Formula; Space group; System; Theory; Remark; Result; measured
YAg3P; P4mm, #99; -; TM; -; density of states within about 0.4 eV of the Fermi level 0.369 states/eV per atom; -
Mg5SeS2Te2; Imm2; -; PET-MAD-S 1.6 (machine-learned potential); -; "shear modulus (Hill average) 17.58 GPa; Young's modulus (Hill average) 46.69 GPa; highest zone-centre vibration of the computed cell 365.2 cm⁻¹; energy of mixing from Mg5Se3Te2 and Mg5S3Te2 in the Imm2 structure 0.858 meV/atom; Poisson's ratio (Hill average) 0.328; longitudinal speed of sound in a polycrystal 4.670 km/s"; -
AlAsSiS; P3m1; -; r2SCAN+rVV10; -; volume 22.6 Å³ per atom; -
Hf3VC4; I4/mmm; on the lattice of Hf3TaC4; WC; -; density of states within about 0.2 eV of the Fermi level 0.385 states/eV per atom; -
orthorhombic SiSe2; Ibam; at 2 GPa; r2SCAN0; -; theoretical band gap 3.25 eV; SiSe2 (phase not stated) at ambient pressure: band gap 2.4 eV
Pb6CdTe7; I4/mmm, #139; -; PBEsol; -; lowest optical phonon at the zone centre (negative if imaginary) -41.97 cm⁻¹; -
NaCuMgSnSe4; I-4; -; HISS; -; "theoretical smallest direct gap 2.116 eV; hole mass (harmonic mean over directions) 0.950 m_e"; -
SrCd2O3; Immm, #71; -; PBEsol; without LO-TO splitting; highest zone-center phonon 553 cm⁻¹; -
TiSiC2; P3m1, #156; at 12 gigapascals; PBEsol; without LO-TO splitting; highest zone-center phonon 795 cm⁻¹; -
2H delafossite AgAlO2; -; strained +2.25% in shear between [11-20] and [0001]; PBE0; -; theoretical smallest direct gap 4.904 eV; -
Ga5NAs4; R3m, #160; -; LDA; -; theoretical band gap 0.00 eV; -
InGa2AlSb2As2; Amm2, #38; -; HSE06; -; formation energy -0.32 eV per atom; -
Pb2Ge3C; Cm; -; HSE12s; -; volume 23.6 Å³ per atom; -
Sc8Zr2MgZn; I4/mmm, #139; -; HSEsol; -; density of states within about 0.4 eV of the Fermi level 0.900 states/eV per atom; -
Sn5SiP6; Cm, #8; -; PBEsol; -; theoretical band gap 0.00 eV; -
GeSi3; P3m1, #156; ε_biax = +2.4% in the (0001) plane, all other strains zero; LAK; -; "energy relative to the unstrained cell 17.05 meV/atom; mean in-plane stress, positive in tension 5.132 GPa"; -